DFT results

formula, system, functional, remark, result
reaction Mo((CH3)3CN)2Cl2* + Al* → Mo((CH3)3CN)2Cl* + AlCl* on Mo(110) precovered with 14.3 Al per nm², A = 1.75 nm², harmonic transition-state theory on rev-vdW-DF2, "this method missed its lab check on clean surfaces' barriers; an adsorbed state may be short-lived; it may split as it lands; may be too fast, as any rise to the separated fragments isn't counted", "log10(k_f/s⁻¹) at 200 °C, per site at unit coverages 8.9; log10(k_f/s⁻¹) at 300 °C, per site at unit coverages 9.6; log10(k_f/s⁻¹) at 400 °C, per site at unit coverages 10.2"
CH3OH(ads) → CH2OH(ads) + H(ads) on Me-amd-precovered (3.1 nm⁻²) Ru(0001), "1.59 nm² cell, Me-amd: N,N'-dimethylacetamidinate", harmonic transition-state theory on rev-vdW-DF2, this method missed its lab check on clean surfaces' barriers, "log10 of the rate constant of the forward reaction in s⁻¹ at 200 °C 3.2; log10 of the rate constant of the forward reaction in s⁻¹ at 300 °C 4.4; log10 of the rate constant of the forward reaction in s⁻¹ at 400 °C 5.3; log10 of the reverse reaction rate per site in s⁻¹ at unit coverages and 300 °C 4.1; base-10 logarithm of the reaction probability per incident gas molecule at 300 °C, if not blocked by the layer -8.6"
*CH2CHC → *CHCHC + *H over Ir(100), -, harmonic transition-state theory on rev-vdW-DF2, this method missed its lab check on barriers, log10 of the rate constant of the forward reaction in s⁻¹ at 200 °C 8.3; log10 of the rate constant of the forward reaction in s⁻¹ at 300 °C 9.1; log10 of the rate constant of the forward reaction in s⁻¹ at 400 °C 9.6; log10 of the reverse reaction rate per site in s⁻¹ at unit coverages and 300 °C 6.5
Rh(acac)3(ads) → Rh(CH3C(O)CHC(CH2)O)(acac)2(ads) + H(ads) on O-precovered Rh(211) (5.6 O/nm²), "1.78 nm² cell, acac: acetylacetonate", harmonic transition-state theory on RPBE//rev-vdW-DF2, "may be too fast, as any rise to the separated fragments isn't counted; the reactant is unbound in this method, so this means little", log10 of the rate constant of the forward reaction in s⁻¹ at 200 °C 4.6; log10 of the rate constant of the forward reaction in s⁻¹ at 300 °C 5.9; log10 of the rate constant of the forward reaction in s⁻¹ at 400 °C 6.8
decomposition of COH* into CO* and H* over the Mo/Si-terminated (110) facet of MoSi2 in its tetragonal phase, -, harmonic transition-state theory on RPBE//rev-vdW-DF2, -, log10 of the rate constant of the forward reaction in s⁻¹ at 200 °C 4.5; log10 of the rate constant of the forward reaction in s⁻¹ at 300 °C 5.9; log10 of the rate constant of the forward reaction in s⁻¹ at 400 °C 7.0; log10 of the reverse reaction rate per site in s⁻¹ at unit coverages and 300 °C -3.8
the reaction Al(N(CH3)2)3I* → Al(N(CH3)2)3* + I* on Al/Cu-terminated θ-CuAl2(101), -, harmonic transition-state theory on rev-vdW-DF2, this method missed its lab check on barriers, log10 of the rate constant of the forward reaction in s⁻¹ at 200 °C 7.4; log10 of the rate constant of the forward reaction in s⁻¹ at 300 °C 8.5; log10 of the rate constant of the forward reaction in s⁻¹ at 400 °C 9.2; log10 of the reverse reaction rate per site in s⁻¹ at unit coverages and 300 °C 3.1
reaction AlH(CH3)2* → AlH(CH3)* + CH3* on Al-terminated RuAl(100) precovered with 2.5 acac per nm², "1.61 nm² cell, acac: acetylacetonate", harmonic transition-state theory on r²SCAN+rVV10//rev-vdW-DF2, "the same calculation in rev-vdW-DF2 missed its lab check on clean surfaces' barriers; the layer rearranges into a higher form than its reference, and a lower one may exist", "log10 of the rate constant of the forward reaction in s⁻¹ at 200 °C -1.0; log10 of the rate constant of the forward reaction in s⁻¹ at 300 °C 1.4; log10 of the rate constant of the forward reaction in s⁻¹ at 400 °C 3.1; log10 of the reverse reaction rate per site in s⁻¹ at unit coverages and 300 °C -4.4; base-10 logarithm of the reaction probability per incident gas molecule at 300 °C, if not blocked by the layer -1.2"
dissociation of adsorbed Al(C2H5)3Cl into adsorbed Al(C2H5)2Cl and C2H5 on the Al-terminated NiAl(100) surface, -, harmonic transition-state theory on r²SCAN+rVV10//rev-vdW-DF2, the same calculation in rev-vdW-DF2 missed its lab check on barriers, log10 of the rate constant of the forward reaction in s⁻¹ at 200 °C 8.1; log10 of the rate constant of the forward reaction in s⁻¹ at 300 °C 8.9; log10 of the rate constant of the forward reaction in s⁻¹ at 400 °C 9.5; log10 of the reverse reaction rate per site in s⁻¹ at unit coverages and 300 °C 0.4
the reaction HI* → H* + I* on Al-terminated Ni2Al3(10-11), -, harmonic transition-state theory on rev-vdW-DF2, this method missed its lab check on barriers; the saddle is mainly another motion than the bond's breaking, log10 of the rate constant of the forward reaction in s⁻¹ at 200 °C 12.3; log10 of the rate constant of the forward reaction in s⁻¹ at 300 °C 12.3; log10 of the rate constant of the forward reaction in s⁻¹ at 400 °C 12.4; log10 of the reverse reaction rate per site in s⁻¹ at unit coverages and 300 °C -6.4; log₁₀ of the surface reaction probability per collision from the gas phase at 300 °C 0.0
reaction Co(iPr-dad)2* → Co(CH3CH(CH3)NCHCNCH(CH3)CH3)(iPr-dad)* + H* on Si-terminated CoSi2(111) precovered with 4.0 CH3 per nm², "1.49 nm² cell, iPr-dad: 1,4-diisopropyl-1,4-diazabutadiene", harmonic transition-state theory on optB88-vdW//rev-vdW-DF2, "the same calculation in rev-vdW-DF2 missed its lab check on clean surfaces' barriers; the layer rearranges into a higher form than its reference, and a lower one may exist; may be too fast, as any rise to the separated fragments isn't counted", log10 of the rate constant of the forward reaction in s⁻¹ at 200 °C 5.7; log10 of the rate constant of the forward reaction in s⁻¹ at 300 °C 6.9; log10 of the rate constant of the forward reaction in s⁻¹ at 400 °C 7.7